Compound; Case; Functional; Remark; Specific resistance added to the clean boundary's [fΩ m²]; Specific resistance [fΩ m²]; Mean electron reflection probability [%]; Landauer conductance per area [×10¹⁵ S/m²]
Mg at the Σ7 (321)[-111] symmetric tilt grain boundary in fcc Rh; substituting for Rh, 3.7 solute atoms per nm²; LAK + Landauer transport; "the same calculation in r2SCAN missed its lab check on pure metals' clean boundaries; the solute changed the boundary's structure; may not be converged"; 0.156; 0.650; 60.2; 0.9258